DFT results

Compound & Symmetry & Theory & Result \\
\hline
monoclinic KTl5O3 & P2/m & r²SCAN & calculated direct band gap 0.87 eV \\
tetragonal BePt4S5 & P42/m & r²SCAN & net spin moment 0.00 μB per atom \\